According to r²SCAN+rVV10, a supported Co_2 cluster on a graphene sheet (lowest flat-lying form) has a minimum Co-Co interatomic distance in the cluster of 2.31 Å, a distance to the nearest surface C atom of 2.08 Å, a Σq_Bader over the cluster atoms of 0.66 e, a net Hirshfeld spin moment of the cluster of 4.4 μ_B and an adhesion energy of the cluster to the support, without cluster relaxation energy (positive = attractive) of 0.98 eV.